DFT results

At the revTPSS level, Ca$_2$IrPd$_7$Al$_2$ (Pmmm, No. 47) shows a formation energy of -0.54 eV/atom.